We ran PBEsol (partly with r²SCAN force constants) + T-matrix and Boltzmann transport on Cr substituting for C (Cr_C) in 4H-SiC (4H, C(k) site, q = +1, 3 unpaired electrons, off-center Cr resembling an interstitial-vacancy pair, phonon-carrier scattering neglected, defect concentration 1×10²⁰ cm⁻³) (remark: the same calculation in r2SCAN missed its lab check on dopants that give free carriers; leaves out scattering by the defect's spin or reorientation; from a small supercell, whose images affect the defect strongly) and found that its ⟨τph-def⁻¹⟩ at 2 THz (mass difference only) is 0.18 ns⁻¹, its ⟨τph-def⁻¹⟩ at 3 THz (mass difference only) is 1.1 ns⁻¹, its ⟨τph-def⁻¹⟩ at 4 THz (mass difference only) is 4.6 ns⁻¹, its ⟨τph-def⁻¹⟩ at 6 THz (mass difference only) is 60 ns⁻¹, its ⟨τph-def⁻¹⟩ at 8 THz (mass difference only) is 90 ns⁻¹ and its ⟨τph-def⁻¹⟩ at 12 THz (mass difference only) is 43 ns⁻¹.

We ran HSE06 (partly with r²SCAN force constants) + T-matrix and Boltzmann transport on Na on Ga's site in ZnInGaO4 (space group R3m) (ordered model, charge -2, no free-carrier scattering, 1e20 defects/cm³) (remark: the same calculation in r2SCAN missed its lab check on dopants that give free carriers; the real, disordered material conducts heat much less well) and found that its ⟨τph-def⁻¹⟩ at 0.5 THz (mass difference only) is 0.0024 ns⁻¹, its ⟨τph-def⁻¹⟩ at 1 THz (mass difference only) is 0.035 ns⁻¹, its ⟨τph-def⁻¹⟩ at 1.5 THz (mass difference only) is 0.18 ns⁻¹, its ⟨τph-def⁻¹⟩ at 2 THz (mass difference only) is 0.50 ns⁻¹, its ⟨τph-def⁻¹⟩ at 3 THz (mass difference only) is 0.74 ns⁻¹ and its ⟨τph-def⁻¹⟩ at 4 THz (mass difference only) is 3.1 ns⁻¹.

We ran r²SCAN + T-matrix and Boltzmann transport on Na substituting for Ga (Na_Ga) in alpha-Ga2O3 (space group R-3c, no. 167) (-2 charge state, 1 × 10²⁰ defects per cm³, excluding phonon scattering by free carriers) (remark: this method missed its lab check on dopants that give free carriers) and found that its ⟨τph-def⁻¹⟩ at 1.5 THz (mass difference only) is 0.10 ns⁻¹, its ⟨τph-def⁻¹⟩ at 2 THz (mass difference only) is 0.32 ns⁻¹, its ⟨τph-def⁻¹⟩ at 3 THz (mass difference only) is 1.8 ns⁻¹, its ⟨τph-def⁻¹⟩ at 4 THz (mass difference only) is 8.7 ns⁻¹, its ⟨τph-def⁻¹⟩ at 6 THz (mass difference only) is 38 ns⁻¹ and its ⟨τph-def⁻¹⟩ at 8 THz (mass difference only) is 50 ns⁻¹.

When Cd on C's site in C (space group Fd-3m) (charge -2, no free-carrier scattering, 1e20 defects/cm³) is calculated with HSE06 (partly with r²SCAN force constants) + T-matrix and Boltzmann transport (remark: the same calculation in r2SCAN missed its lab check on dopants that give free carriers; from a small supercell, whose images affect the defect strongly), the ⟨τph-def⁻¹⟩ at 4 THz (mass difference only) is 4.9 ns⁻¹, the ⟨τph-def⁻¹⟩ at 6 THz (mass difference only) is 73 ns⁻¹, the ⟨τph-def⁻¹⟩ at 8 THz (mass difference only) is 920 ns⁻¹, the ⟨τph-def⁻¹⟩ at 12 THz (mass difference only) is 120 ns⁻¹, the ⟨τph-def⁻¹⟩ at 16 THz (mass difference only) is 63 ns⁻¹ and the ⟨τph-def⁻¹⟩ at 24 THz (mass difference only) is 75 ns⁻¹.